Computed values

1. Ga vacancy near the Al2O3/Ga-terminated GaAs(001) interface, interface 1 (Al2O3 on the upper cation-terminated (001) face of GaAs), 0.1 Å into GaAs, bonded to 2 As + 3 O: HISS (remark: one site in one model; includes a wider rearrangement of the stack; the defect moves or rebonds away from this site; not converged with the cell's size; the same calculation in HSE06 missed its lab check) transition level above valence band of GaAs (+1/-1) 0.34 eV